Simulation summary

## double perovskite MgCa2TeO6, (110) face
r²SCAN+rVV10 results
surface formation energy: 1.69 J/m^2